DFT results

r2SCAN+rVV10 run on Sn3PO4F3 (R3) finished: bulk modulus B_0 = 23 GPa
r²SCAN run on V3GeH2 (Ama2) finished: cell volume per atom = 9.7 Å³/atom
HSE06 run on VTl2LiO4 (I-4) finished: computed direct band gap = 3.86 eV
r²SCAN run on TaRb2IBr6 (Fd-3m) finished: cell volume per atom = 44.6 Å³/atom
r²SCAN run on Ar2AgVF6 (Fm-3m) finished: net magnetic moment μ = 0.00 μB/atom
the free ion's multiplets run on AgSmAs2 (Pnma) finished: theoretical free-ion effective moment per f ion at 300 K = 1.6 μB
HSE06 run on PdCs2H4 (P42/mnm) finished: computed electronic band gap = 4.22 eV
PBEsol run on ZrNbGe (I4/mmm), compare: elements finished: PBEsol equilibrium volume = 18.13 Å³/atom, E_f (PBEsol) = -0.763 eV/atom